Simulation summary

Q: What does r²SCAN give for BaPd₃In in Imma, orthorhombic?
A: The ε2 at 3 eV excluding the intraband (Drude) term is 9.4 and the ε2 at 5 eV excluding the intraband (Drude) term is 3.8.

Task: estimate the r²SCAN result for BaCaZn in I4mm, tetragonal.
Answer: ε2 at 0.5 eV excluding the intraband (Drude) term 45, ε2 at 0.75 eV excluding the intraband (Drude) term 45, ε2 at 1 eV excluding the intraband (Drude) term 30, ε2 at 1.25 eV excluding the intraband (Drude) term 22, ε2 at 1.5 eV excluding the intraband (Drude) term 19 and ε2 at 2 eV excluding the intraband (Drude) term 12

Task: estimate the r²SCAN result for CrFe₂Ni in Cmm2, orthorhombic.
Answer: ε2 at 0.5 eV excluding the intraband (Drude) term 85, ε2 at 0.75 eV excluding the intraband (Drude) term 62, ε2 at 1 eV excluding the intraband (Drude) term 47, ε2 at 1.25 eV excluding the intraband (Drude) term 37, ε2 at 1.5 eV excluding the intraband (Drude) term 33 and ε2 at 2 eV excluding the intraband (Drude) term 30

Q: What does r²SCAN give for CaPtGaSn in C2/m, monoclinic?
A: The ε2 at 3 eV excluding the intraband (Drude) term is 12 and the ε2 at 5 eV excluding the intraband (Drude) term is 7.7.

Task: estimate the r²SCAN result for MoCr2B4 in Immm.
Answer: ε2 at 3 eV excluding the intraband (Drude) term 16 and ε2 at 5 eV excluding the intraband (Drude) term 11

Task: estimate the r²SCAN result for NiCu₂Au in I4/mmm, tetragonal.
Answer: ε2 at 0.5 eV excluding the intraband (Drude) term 21, ε2 at 0.75 eV excluding the intraband (Drude) term 27, ε2 at 1 eV excluding the intraband (Drude) term 28, ε2 at 1.25 eV excluding the intraband (Drude) term 30, ε2 at 1.5 eV excluding the intraband (Drude) term 30 and ε2 at 2 eV excluding the intraband (Drude) term 21

Task: estimate the r²SCAN result for SrNiRhAl₅ in Imm2, orthorhombic.
Answer: ε2 at 0.5 eV excluding the intraband (Drude) term 69, ε2 at 0.75 eV excluding the intraband (Drude) term 41, ε2 at 1 eV excluding the intraband (Drude) term 40, ε2 at 1.25 eV excluding the intraband (Drude) term 29, ε2 at 1.5 eV excluding the intraband (Drude) term 19 and ε2 at 2 eV excluding the intraband (Drude) term 13

Task: estimate the r²SCAN result for La₃PdIn₅ in P-62m, hexagonal.
Answer: ε2 at 0.5 eV excluding the intraband (Drude) term 27, ε2 at 0.75 eV excluding the intraband (Drude) term 27, ε2 at 1 eV excluding the intraband (Drude) term 35, ε2 at 1.25 eV excluding the intraband (Drude) term 35, ε2 at 1.5 eV excluding the intraband (Drude) term 27 and ε2 at 2 eV excluding the intraband (Drude) term 25

Task: estimate the r²SCAN+rVV10 result for Ni2AsTe2 in P63/mmc.
Answer: ε2 at 0.5 eV excluding the intraband (Drude) term 26, ε2 at 0.75 eV excluding the intraband (Drude) term 42, ε2 at 1 eV excluding the intraband (Drude) term 31, ε2 at 1.25 eV excluding the intraband (Drude) term 28, ε2 at 1.5 eV excluding the intraband (Drude) term 41 and ε2 at 2 eV excluding the intraband (Drude) term 21

Q: What does r²SCAN give for Nb₆PtAl in Pm-3, cubic?
A: The ε2 at 3 eV excluding the intraband (Drude) term is 18 and the ε2 at 5 eV excluding the intraband (Drude) term is 11.

Task: estimate the r²SCAN result for Sr2PdPt4Sb3 in P-4m2.
Answer: ε2 at 0.5 eV excluding the intraband (Drude) term 38, ε2 at 0.75 eV excluding the intraband (Drude) term 26, ε2 at 1 eV excluding the intraband (Drude) term 17, ε2 at 1.25 eV excluding the intraband (Drude) term 14, ε2 at 1.5 eV excluding the intraband (Drude) term 16 and ε2 at 2 eV excluding the intraband (Drude) term 16

Q: What does r²SCAN give for BaPd₈P₂ in C2/m, monoclinic?
A: The ε2 at 3 eV excluding the intraband (Drude) term is 12 and the ε2 at 5 eV excluding the intraband (Drude) term is 4.5.